| compound | symmetry | method | result |
|---|---|---|---|
| SrZn4S5 | P213 | r²SCAN+rVV10 | weighted surface energy γ̄ (Wulff shape) 0.67 J/m²; Wulff shape flatness 1; elongation of the equilibrium crystal shape 1; Wulff crystal sphericity 0.98; formation energy of a 5 nm nanoparticle -1.083 eV atom⁻¹ |
| Bi4Cu4O4S5 | I4/mmm | r²SCAN+rVV10 | V/N 17 Å³/atom |